Calculated properties

## BaIn2S2Se2 in Cccm, neutral Ba(In), cell size N_atoms = 28
r2SCAN results
total magnetic moment per cell: 1 μ_B
largest local magnetic moment (spin contribution): 0.180 μ_B